Simulation summary

Sb$_2$SeBr in R-3m was studied in r²SCAN+rVV10, where its lattice thermal conductivity in its best direction at 300 K by the Boltzmann equation in r2SCAN equals 2.03 W/(m K) and its rise in the lattice thermal conductivity in r2SCAN with dispersion forces at 300 K with one isotope of each element equals 0.41 %.
zinc-blende beryllium telluride was studied in r²SCAN+rVV10, where its lattice thermal conductivity in its best direction at 300 K by the Boltzmann equation in r2SCAN equals 83.41 W/(m K).
Within r²SCAN, Hf$_3$SnO$_8$ in P1 (temperature: 300, grain: 20) is found to have a lattice thermal conductivity in its best direction at 300 K by the Boltzmann equation in r2SCAN of 7.65 W/(m K), a mean lattice thermal conductivity with one isotope of each element at 300 K by the Boltzmann equation in r2SCAN of 6.90 W/(m K), a share of the heat-carrying phonons' scattering that is by four-phonon collisions at 300 K by the Boltzmann equation in r2SCAN of 4.6 %, a free path beyond which half of the heat is carried at 300 K by the Boltzmann equation in r2SCAN of 44.8 nm, a lattice thermal conductivity along a at 300 K by the Boltzmann equation in r2SCAN of 7.43 W/(m K) and a lattice thermal conductivity along b at 300 K by the Boltzmann equation in r2SCAN of 7.34 W/(m K).
Within r²SCAN, orthorhombic TmGaO$_3$ (temperature: 300, grain: 20) is found to have a lattice thermal conductivity in its best direction at 300 K by the Boltzmann equation in r2SCAN of 6.76 W/(m K), a mean lattice thermal conductivity with one isotope of each element at 300 K by the Boltzmann equation in r2SCAN of 6.54 W/(m K), a share of the heat-carrying phonons' scattering that is by four-phonon collisions at 300 K by the Boltzmann equation in r2SCAN of 8.7 %, a free path beyond which half of the heat is carried at 300 K by the Boltzmann equation in r2SCAN of 47.8 nm, a lattice thermal conductivity along a at 300 K by the Boltzmann equation in r2SCAN of 6.54 W/(m K) and a lattice thermal conductivity along b at 300 K by the Boltzmann equation in r2SCAN of 6.23 W/(m K).
Li2ZnMnF6 in R3 (temperature: 300) was studied in r²SCAN (remark: without scattering by spins), where its lattice thermal conductivity in its best direction at 300 K by the Boltzmann equation in r2SCAN equals 2.78 W/(m K), its mean lattice thermal conductivity with one isotope of each element at 300 K by the Boltzmann equation in r2SCAN equals 2.72 W/(m K), its lattice thermal conductivity along a at 300 K by the Boltzmann equation in r2SCAN equals 2.69 W/(m K), its lattice thermal conductivity along b at 300 K by the Boltzmann equation in r2SCAN equals 2.69 W/(m K) and its lattice thermal conductivity along c at 300 K by the Boltzmann equation in r2SCAN equals 2.78 W/(m K).
AgCuHgSiS$_4$ in I-4 was studied in r²SCAN+rVV10, where its lattice thermal conductivity in its best direction at 300 K by the Boltzmann equation in r2SCAN equals 0.80 W/(m K).
ordered In$_{0.2}$Ga$_{0.8}$Sb in Imm2 was studied in r²SCAN+rVV10, where its lattice thermal conductivity in its best direction at 300 K by the Boltzmann equation in r2SCAN equals 17.94 W/(m K).
KLi$_2$P in Pmmn was studied in r²SCAN, where its lattice thermal conductivity in its best direction at 300 K by the Boltzmann equation in r2SCAN equals 4.75 W/(m K).
Mg$_2$InSbN$_4$ in Pmn2$_1$ was studied in r²SCAN, where its lattice thermal conductivity in its best direction at 300 K by the Boltzmann equation in r2SCAN equals 60.93 W/(m K).
Ca4Bi2O9 in P-3c1 was studied in r²SCAN, where its lattice thermal conductivity in its best direction at 300 K by the Boltzmann equation in r2SCAN equals 6.17 W/(m K).
Within r²SCAN+rVV10, Ba2ZnAs2 in Ibam is found to have a lattice thermal conductivity in its best direction at 300 K by the Boltzmann equation in r2SCAN of 2.02 W/(m K).
Within r²SCAN, Cd$_4$BeTe$_5$ in I-4 is found to have a lattice thermal conductivity in its best direction at 300 K by the Boltzmann equation in r2SCAN of 4.05 W/(m K) and a rise in the lattice thermal conductivity in r2SCAN at 300 K with one isotope of each element of 1.2 %.
Within r²SCAN, Kurrol's salt (sodium metaphosphate) in P2$_1$/c is found to have a lattice thermal conductivity in its best direction at 300 K by the Boltzmann equation in r2SCAN of 1.69 W/(m K).
Al2Ge2O7 in C2/c was studied in r²SCAN, where its lattice thermal conductivity in its best direction at 300 K by the Boltzmann equation in r2SCAN equals 12.53 W/(m K).
CBTSe (BaCu$_2$SnSe$_4$) in Ama2 was studied in r²SCAN+rVV10, where its lattice thermal conductivity in its best direction at 300 K by the Boltzmann equation in r2SCAN equals 1.54 W/(m K).
Within r²SCAN+rVV10, GeSi$_2$Te$_6$ in C2/c is found to have a lattice thermal conductivity in its best direction at 300 K by the Boltzmann equation in r2SCAN of 1.12 W/(m K).